* Ni2 Si2 Y1 (space group I4/mmm, no. 139), (100) slab, thickness t = 4.0 Å: SevenNet-0 (machine-learned potential) surface energy σ 1.42 J/m²
* B27 titanium monosilicide, (001) slab, thickness t = 9.9 Å: DFT (LDA) surface energy σ 2.87 J/m²
* S2 Se2 Te1 Zn5 (space group R3m, no. 160), (11-20) slab, thickness t = 6.0 Å: DFT-PBE (remark: doubtful: it includes the strain energy of another functional's geometry) surface energy σ 0.36 J/m²
* Ba1 Te4 Th1 (space group C2/m, no. 12), (110) slab, thickness t = 5.7 Å: r2SCAN+D4 (remark: doubtful: it includes the strain energy of another functional's geometry) surface energy σ 0.51 J/m²
* Mg4 S1 Se3 (space group P-6m2, no. 187), (11-20) slab, thickness t = 8.9 Å: DFT (LDA) (remark: doubtful: it includes the strain energy of another functional's geometry) surface energy σ 0.54 J/m²
* ε-dititanium nitride (space group P42/mnm, no. 136), (100) slab, thickness t = 12.4 Å: DFT (LDA) (remark: doubtful: it includes the strain energy of another functional's geometry) surface energy σ 3.50 J/m²
* C1 N2 Ti3 (space group I4/mmm, no. 139), (001) slab, thickness t = 12.7 Å: DFT-PBEsol surface energy σ 1.34 J/m²
* KMgAs (space group P4/nmm), (100) surface, 6.9 Å film: PET-OMat-S+D3(BJ) (machine-learned potential) surface energy σ 0.72 J/m²
* Al1 W2 (space group Fmmm, no. 69), (001) slab, thickness t = 6.5 Å: PET-OMAD-S (machine-learned potential) surface energy σ 3.95 J/m²
* Re1 S1 Te1 (space group F-43m, no. 216), (001) slab, thickness t = 10.2 Å: DFT-PBE surface energy σ 0.50 J/m²
* lithium nickel dioxide (space group I41/amd, no. 141), (001) slab, thickness t = 6.2 Å: DFT (r2SCAN) (remark: doubtful: it includes the strain energy of another functional's geometry) surface energy σ 1.58 J/m²
* Al2NP (space group P3m1), (11-20) surface, 5.2 Å film: PET-MAD-S 1.6+D3(BJ) (machine-learned potential) surface energy σ 0.97 J/m²
* Ti2TaWN2 (space group P4mm), (110) surface, 6.5 Å film: DFT-PBEsol surface energy σ 1.84 J/m²
* Ba1 Hg1 O2 (space group R-3m, no. 166), (11-20) slab, thickness t = 6.3 Å: PBEsol+D3(BJ) surface energy σ 0.73 J/m²
* C1 N1 Nb1 V1 (space group P3m1, no. 156), (11-20) slab, thickness t = 7.3 Å: PET-OMat-S (machine-learned potential) surface energy σ 2.55 J/m²
* zincblende indium monophosphide (space group F-43m, no. 216), (110) slab, thickness t = 6.2 Å: DFT-PBEsol surface energy σ 0.73 J/m² [experimental value: surface energy = 0.86 J/m² ((110) face, fracture surface energy)]